Simulation summary

We ran DD-r2SCAN on Cu substituting for Hf in monoclinic HfZrO₄ (#7) (spin state with total moment 3 μB for defect charge +2 and 4 μB for defect charge +1, metastable form of the defect at charge +1) (remark: the same atoms are lower as another defect; one charge is never the lowest (negative U); such values missed their lab check) and found that its vertical emission energy if radiative (electron capture at charge +2) is 3.94 eV.
When bis(ethylcyclopentadienyl)ruthenium adsorbed on a full inhibitor layer of aniline (bound by aniline → C6H6N* + ½ H2; 2.0 per nm²), less one molecule per cell, on clean Co(0001) (simulation cell cross-section 1.47 nm²) is calculated with transition-state theory on r2SCAN+rVV10 (remark: not checked against measurements; with estimated vibrations), the Arrhenius activation energy of molecular desorption (250 °C) is 1.13 eV, the log10 of the prefactor of molecular desorption in s⁻¹ (250 °C) is 18.2, the log10 of the rate constant of molecular desorption in s⁻¹ (150 °C) is 4.8, the log10 of the rate constant of molecular desorption in s⁻¹ (250 °C) is 7.4 and the log10 of the rate constant of molecular desorption in s⁻¹ (350 °C) is 9.1.
We ran rev-vdW-DF2 on r2SCAN+rVV10 geometries on the reaction Si-O + HF → Si-F + H-O of one molecule with one Si-O bond in amorphous Si4O5N2 (at one 1.61 Å bond picked as typical, with the attacked Si bonded to 2 O and 2 N, and the leaving O to 2 Si at an angle of 167° to the bond) (remark: the same calculation in r2SCAN+rVV10 missed its lab check on reaction energies; a learned potential made the glass) and found that its reaction energy (from the free gas and the empty glass, negative if favourable) is 0.25 eV.
We ran rev-vdW-DF2 on SiBr2Cl adsorbed on Si-terminated Mo3Si(110) and found that its shortest bond from adsorbate Si to surface Mo is 2.45 Å, its shortest bond from adsorbate Si to surface Si is 2.89 Å, its shortest bond from adsorbate Br to surface Mo is 2.88 Å, its Cl-Si bond length within the adsorbate is 2.08 Å and its Si-Br bond length within the adsorbate is 2.44 Å.
We ran B3LYP-D4/C-PCM on the third intermediate in the aqueous cleavage of the Si-N bond of Si(NHSiH3)2F-NHSiH3 (a cluster model of silicon nitride) by water (helped by ethylenediamine) (3 further explicit waters, etchant at 1 mol/L, associative path; at this point: adduct) and found that its Si-N distance (bond to the leaving group) is 2.037 Å, its Si-O distance (new bond) is 1.670 Å and its angle between the new bond and the bond to the leaving group is 87 degrees.
We ran rev-vdW-DF2//r2SCAN+rVV10 on the reaction C4H4N* + H2O → pyrrole + OH* at a full inhibitor layer of pyrrole (bound by pyrrole + OH* → C4H4N* + H2O; 3.3 per nm²) on amorphous HfO₂ surface with an OH density of 6.7 nm⁻² (simulation cell cross-section 1.19 nm²) (remark: r2SCAN+rVV10 missed its lab check on layers' densities and losses; a higher saddle may lie on the way; one patch of a glass that a learned potential made) and found that its activation barrier (from the adsorbed state) is 0.64 eV and its transition-state energy (relative to the separated reactants) is -0.29 eV.
We ran B2GP-PLYP-D3(BJ)//ωB97X-D3(BJ) on ion-pair production in the gas phase (e + Cl₂O → ClO⁺ + Cl⁻ + e) (remark: not checked against measurements) and found that its thermochemical threshold energy at 0 K is 8.58 eV.
We ran r2SCAN+rVV10 on polar orthorhombic (Pca21) HfO2 with Al on 6.25% of the cation sites and compensating vacancies on 1.56% of the O sites ((111) film at +1% biaxial strain, one quasi-random Hf30Al2O63 cell, single domain, axis 1 the long one and 3 along the polarization as counted from fluorite) (remark: not checked against measurements) and found that its elastic constant C44 is 80 GPa, its elastic constant C55 is 60 GPa and its elastic constant C66 is 105 GPa.
We ran PBEsol on the Zr atom adsorbed on Al-terminated Zr₄Al₃(0001) (P6/mmm phase) (bulk-truncated surface, most stable termination) (remark: the same calculation in r2SCAN missed its lab check on pure metals' adatoms; may include the magnetism of the slab's underside; uses lower magnetic states in which it wasn't relaxed) and found that its migration barrier is 1.94 eV and its activation energy of diffusion, formation plus migration (stoichiometric crystal at 300 °C) is 2.66 eV.
When an O atom (bonded to 2 Si of the surface) of reacted N2O (split into N2 (with no bond to the surface) and O (on Si)) on Si(111) slab with every first-layer Si singly terminated by H (at a coverage of 0.87/nm²) is calculated with r2SCAN on r2SCAN+rVV10 geometries (remark: other products may be lower), the Bader charge of O (ground state) is -1.64 e, the Bader charge of O (with the core hole, counting its charge) is -0.97 e and the adsorbate's gain of Bader electrons with the core hole (which overstates the charge transfer) is 0.32.
When S substituting for Si at the coincidence interface of Si-terminated NiSi2(111) with Ti-terminated TiN(111) (0.88 nm² of interface per solute atom, surface cell ratio 7:12, relative rotation 10.9°, residual TiN strain -2.8% / -2.8%) is calculated with PBEsol (remark: not checked against measurements; an idealized interface, with no sites tried inside the TiN), the segregation energy from a substitutional site in bulk NiSi2 (negative if bound) (most stable site) is -1.31 eV.
When a surface O atom (bonded to 4 Al; 2.4 Å below the surface's top heavy atom; one of 10 alike) of fluorinated α-Al2O3(1-102), with 8.2 terminal F and 8.2 bridging F per nm² is calculated with r2SCAN+rVV10 (remark: the surface is metastable, as it has a lower form), the shortest bond length O-Al is 1.86 Å and the longest bond length O-Al is 2.00 Å.